First-principles data

TiMoSe$_4$ (C2/m), sheet, layer count 1 by HSE06+D3(BJ) -> calculated band gap 0.00 eV
BeZn$_3$S$_2$Se$_2$(11$\bar{2}$0) (R3m), 9.5 Å thick layer by HSE06 -> calculated band gap 3.42 eV
Ti$_6$Bi$_2$P (P$\bar{6}$2m) by HSE06 -> calculated band gap 0.00 eV
ZrCu$_2$Zn (Fm$\bar{3}$m) by HSE12s -> calculated band gap 0.00 eV
K2LiInAs2 (Cmce), (110) surface, 14.8 Å film by HSE06 -> calculated band gap 1.33 eV
Ba$_8$Sb$_3$AsH$_4$ (I4mm) by HSE06 -> calculated band gap 1.24 eV
NbCr$_2$Se$_6$ (C2/m), sheet, layer count 1 by r2SCAN+rVV10 -> calculated band gap 0.00 eV
rock-salt GaTe (Fm-3m), (110) surface, 8.2 Å film by TASK -> calculated band gap 0.00 eV [observed: bulk GaTe (C2/m): band gap 1.69 eV (298 K)]
SrMgAg$_5$ (I$\bar{4}$m2) by HSE06 -> calculated band gap 0.00 eV
Zr$_2$NiGe$_2$(010) (C2/m), 7.9 Å thick layer by HSE06 -> calculated band gap 0.00 eV
Y$_2$RhSi$_2$ (P4/mbm) by BLYP -> calculated band gap 0.00 eV
Y$_4$Cd$_2$MgZnAs$_4$O$_4$ (I$\bar{4}$2m) by HSE06 -> calculated band gap 1.73 eV
MgLaZnIn (F$\bar{4}$3m) by PBE0 -> calculated band gap 0.63 eV
RuSbS (P2$_1$) by GW (G₀W₀@PBE) -> calculated band gap 1.35 eV
ZrTeS4 (P2/m), sheet, 3 layers by HISS+SOC -> calculated band gap 1.71 eV
La2NiTiO6 (R-3), (11-20) surface, 5.6 Å film by HSE06 (remark: not the ground state) -> calculated band gap 3.86 eV
ZrMo3C2N2 (C2/m), (010) surface, 7.4 Å film by PBEsol -> calculated band gap 0.00 eV
TaNb$_2$C$_3$(100) (P4/nmm), 6.3 Å thick layer by HSE06 -> calculated band gap 0.00 eV
ScAsS (P4/nmm) by HSE06 -> calculated band gap 0.00 eV
MgPbF$_6$(11$\bar{2}$0) (R$\bar{3}$), 10.6 Å thick layer by HSE12 -> calculated band gap 5.26 eV
VMo4GeSi2 (I4/mcm), (101) surface, 8.6 Å film by HSE06 -> calculated band gap 0.00 eV
LaTa2Ru3 (P4/mmm) by r2SCAN -> calculated band gap 0.00 eV
MgAs$_2$ (Cmce) by HSE06 -> calculated band gap 0.47 eV
Ti3AlO (Cmcm), (110) surface, 5.8 Å film by HSE06 -> calculated band gap 0.00 eV